{"formula": "amorphous 5:1:6 indium-gallium-zinc oxide", "case": "In atom (bonded to 6 O; to 5 O without the defect; 3.35 Å from the defect) at an O vacancy (charge +2; the missing O was bonded to 2 In and 1 Zn; nearest metals Zn at 2.1 Å, In at 2.4 Å, In at 2.4 Å, Zn at 3.0 Å and In at 3.3 Å)", "xc": "HSE06 on r2SCAN geometries", "remark": "such values missed their lab check, which had only other elements; a learned potential made the glass; includes a lasting rearrangement of the glass", "¹¹⁵In quadrupolar coupling constant C_Q [MHz]": 66}
{"formula": "low-density amorphous InGaZnO4 (5.53 g/cm³)", "case": "In atom (bonded to 4 O; to 5 O without the defect; 2.98 Å from the defect) at an O vacancy (charge +2; the missing O was bonded to 3 In; nearest metals In at 2.3 Å, In at 2.4 Å, In at 3.0 Å, Ga at 3.5 Å and In at 3.6 Å)", "xc": "LAK on r2SCAN geometries", "remark": "such values missed their lab check, which had only other elements; a learned potential made the glass; includes a lasting rearrangement of the glass", "¹¹⁵In quadrupolar coupling constant C_Q [MHz]": -402}
{"formula": "amorphous 2:1:1 indium-gallium-zinc oxide", "case": "In atom (bonded to 5 O; to 6 O without the defect; 2.39 Å from the defect) at an O vacancy (charge 0; the missing O was bonded to 4 In; nearest metals In at 1.7 Å, In at 1.9 Å, In at 2.4 Å, In at 2.7 Å and In at 3.6 Å)", "xc": "r²SCAN", "remark": "such values missed their lab check, which had only other elements; a learned potential made the glass; the sign means little, as η is near 1", "¹¹⁵In quadrupolar coupling constant C_Q [MHz]": 325, "quadrupolar asymmetry": 0.93}
{"formula": "a-InGaO (In:Ga = 1:1)", "case": "In atom (bonded to 6 O at 2.09 to 2.32 Å), defect-free, quenched sample 1", "xc": "HSE06 on r2SCAN geometries", "remark": "such values missed their lab check, which had only other elements; a learned potential made the glass", "¹¹⁵In quadrupolar coupling constant C_Q [MHz]": 265}